We ran PBEsol on MgHgZn2Se4 (R3m, #160) and found that its volume is 24.8 Å³ per atom.

When Cs2PdBr3Cl (Amm2, #38) is calculated with PET-MAD-S 1.6+D3(BJ) (machine-learned potential), the formation energy is -1.57 eV per atom.